We ran TASK on interstitial H near the Si(110)/SiO2 interface (host a-SiO2, depth from interface 2: 5.2 Å, bonded neighbors: 1 O at q = +1, 1 Si at q = -1) (remark: one site in one model; its depth differs with its charge; the same calculation in HSE06 missed its lab check) and found that its ε(+1/-1) − E_VBM, Si is 0.94 eV.